Calculated properties

When AuCuAl₂O₄ in No. 187 is calculated with LDA+U, the volume is 10.3 Å³/atom.

We ran r²SCAN on RuIrGa2 in P4/mmm and found that its density of states within about 0.2 eV of the Fermi level is 0.324 states/eV per atom.

When Ga₂TeS in No. 160 (at 4 GPa) is calculated with r2SCAN+rVV10, the calculated band gap is 0.75 eV.

When LaAgGa₂Al in No. 119 is calculated with PET-OMat-S (machine-learned potential), the elastic constant C44 is 51.01 GPa, the Poisson's ratio (Hill average) is 0.254, the longitudinal speed of sound in a polycrystal is 4.477 km/s, the transverse speed of sound in a polycrystal is 2.571 km/s and the elastic Debye temperature is 309.1 K.